Q: What does r²SCAN ΔSCF give for an O atom (neighbours Ga at 1.94 Å (which has 4 O), Ga at 2.12 Å (5 O), In at 2.15 Å (6 O), In at 2.30 Å (4 O); 2.18 Å from the defect) at an O vacancy with one H 3.5 Å away (charge -1; as H on metal; the missing O was bonded to 1 In and 2 Ga; the metals nearest to the vacant site are In at 1.5 Å, Ga at 1.7 Å, In at 2.6 Å, Ga at 2.9 Å and Ga at 3.2 Å) in a-In–Ga–Zn–O with cation ratio In:Ga:Zn = 1:2:1 (remark: not checked against measurements; a learned potential made the glass; metals trap two of the electrons, and in HSE06 such forms are almost never as stable as charge +1; without the cell's charged background, about 0.2 eV higher per unit of positive charge)?
A: The core-level O 1s binding-energy shift (relative to its element's mean in the defect-free film) is -1.26 eV.

Task: estimate the r²SCAN result for an O atom (bonded to 2 In and 2 Ga; 3.56 Å from the defect) at an O vacancy holding one H (charge -1; as H on metal; the missing O was bonded to 3 In and 1 Zn; nearest metals In at 2.1 Å, In at 2.1 Å, In at 2.4 Å, Zn at 2.4 Å and Zn at 3.0 Å) in amorphous-phase InGaZnO4 (remark: not checked against measurements; a learned potential made the glass; it may ionize in a larger cell; metals trap two of the electrons, and in HSE06 such forms are almost never as stable as charge +1; without the cell's charged background, about 0.2 eV higher per unit of positive charge; with the core hole its sign may differ).
Answer: initial-state O 1s binding-energy shift (relative to its element's mean in the defect-free film) 0.03 eV and initial-state O 1s binding-energy shift (relative to the same atom without the defect) -0.09 eV

Q: What does HSE06+D3(BJ)//r²SCAN+rVV10 give for Ti_2 on hydroxylated monoclinic HfO2(-111) (2.3 terminal, 2.3 bridging OH per nm²) (most stable structure found, including reactions with the surface) (remark: the same calculation in r2SCAN+rVV10 missed its lab check; may include a change of the surface itself; it reacts with the surface, and a lower structure may well be missing)?
A: The binding energy per atom against isolated adatoms (positive if bound) is 0.62 eV.

Q: What does r²SCAN on HSE06 geometries give for yttrium at the hafnium position (Y_Hf) in ordered Hf0.5Zr0.5O2 in Pc, no. 7 (polar orthorhombic, Hf–Zr ordered on alternate (001) planes, defect charge +1, spin 1, roughly C1-symmetric) (remark: a lower, rearranged state exists; the defect's images may have set the spin's place)?
A: The net spin on all the Hf atoms is -0.04 electrons, the net spin on all the O atoms is 2.08 electrons, the net spin on all the Y atoms is 0.00 electrons and the net spin on all the Zr atoms is -0.05 electrons.

Q: What does HSE06 ΔSCF on r²SCAN+rVV10 geometries give for an O atom (in C8H24GeO2SbSi2; bonded to C and Ge; accepting an H bond from O; one of 2 alike) of the adsorbed product of the step O-Ge(OMe)3* + Sb(SiMe3)3 → O-Ge(OMe)2(Sb(SiMe3)2)* + SiMe3(OMe) (earlier: Ge(OMe)4 binds at O-H and loses OMe as MeOH) on (101) surface of α-cristobalite SiO2 with a single-silanol density of 4.9 nm⁻² (at a coverage of 0.61/nm²) (remark: its lab check passed, but had no case like this; the product may have lower forms; less sure, as electrons probably drifted into a level that the hole pulls down)?
A: The core-level O 1s binding energy (from the vacuum level of the adsorbate-free surface, calibrated to one measured line) is 537.58 eV and the core-level O 1s binding-energy shift (relative to the substrate's own line) is -0.37 eV.

Q: What does r²SCAN+rVV10 give for zinc blende GaN with Sr on 8.33% of the cation sites and Si on 8.33% of the cation sites (stress-free, one quasi-random Ga40Sr4Si4N48 cell)?
A: The mean Bader charge of Ga is 1.64 e, the mean Bader charge of Si is 3.11 e, the mean Bader charge of Sr is 1.43 e and the mean Bader charge of N is -1.74 e.

Q: What does HSE06 ΔSCF on r²SCAN+rVV10 geometries give for a Cl atom (bonded to Al of the surface) of reacted WCl6 (split into Cl5OW (with O from the slab, on Al) and Cl (on Al)) on clean α-Al2O3(0001) slab (at a coverage of 0.73/nm²) (remark: its lab check passed, but had no case like this; other products may be lower)?
A: The core-level Cl 2p3/2 binding energy (from the vacuum level of the adsorbate-free surface, calibrated to one measured line) is 203.87 eV.

Task: estimate the RPBE ΔSCF on r²SCAN+rVV10 geometries result for a C atom (bonded to 2 H, C and S) of intact adsorbed EtSH on adsorbate-free Pd(111) (at a coverage of 0.95/nm²) (remark: not checked against measurements).
Answer: core-level C 1s binding-energy shift (relative to C bonded to 2 H, C and S in gaseous EtSH, after adding the adsorbate-free surface's work function) -1.46 eV

Task: estimate the PBEsol + Landauer transport result for B at a (20-21)[1-210] STGB in hcp Ru (at interstitial sites, 4.18 atoms nm⁻² of solute) (remark: the same calculation in r2SCAN missed its lab check on pure metals' clean boundaries; may not be converged).
Answer: specific resistance added to the clean boundary's 0.007 fΩ m², specific resistance 0.479 fΩ m², mean electron reflection probability 41.7 % and Landauer conductance per area 0.8707 ×10¹⁵ S/m²

Task: estimate the HSE06 result for a Si dangling bond (backed by two Si and one O) with As in place of the Si near the interface of HfO2/SiO2 on Si(001) (bottom interface Si(001)/SiO2, no. 4, 0.5 Å on the Si side) (remark: one site in one model; not checked against measurements).
Answer: passivation reaction energy (negative if exothermic) exchanging atoms with grey As and Si (Fermi level at mid-gap of Si) -0.13 eV

Task: estimate the optB88-vdW on rev-vdW-DF2 geometries result for an ordered monolayer of the phosphonic acid C12H11O3P (R-PO(OH)2 → RPO3H* + H*, R = biphenyl-4-yl, H* on a surface anion) on bare AlN(10-10) (remark: not checked against measurements; a small difference, which magnifies errors; at one density or more, protons moved, so the layer isn't quite the equation's product).
Answer: reaction energy per added molecule (on going from 2.59 to 3.24 per nm², negative if favourable) -8.5 eV

Q: What does PBE0-D3(BJ) on r²SCAN+rVV10 geometries give for the reaction Si-N + HBr → Si-Br + H-N of one molecule with one Si-N bond in Si-rich hydrogenated amorphous silicon nitride (a-SiN:H, 13 at.% H, Si52N56H16 supercell) (for one typical Si–N bond of length 1.75 Å, Si bound to 1 H and 3 N, departing N bound to 3 Si, Si–N–Si angles of 108° and 133° to this bond) (remark: the same calculation in r2SCAN+rVV10 missed its lab check on reaction energies; the glass is a bond-switching model)?
A: The reaction energy (from the free gas and the empty glass, negative if favourable) is 0.07 eV.